According to HSE06 hybrid DFT, the C_N–S_N pair in BN [F-43m, no. 216] (charge +1, spin 1/2, about Cs symmetry, nucleus: B with 4 N at 1.56 to 1.58 Å, 3.97 Å from the atom with the most spin) (remark: in a test radical the isotropic part was over 25% off the all-electron value) has an isotropic hyperfine parameter a for ¹¹B of 3.28 MHz and an A_dip(¹¹B) (A∥ = A_iso + 2A_dip) of 2.09 MHz.